{"formula": "Ir2P3N", "sg": "P21", "xc": "SevenNet-l3i5 (machine-learned potential)", "remark": "doubtful: it relaxed to a cell whose proportions differ from the given one's by over 8%", "volume per atom [Å^3/atom]": 15}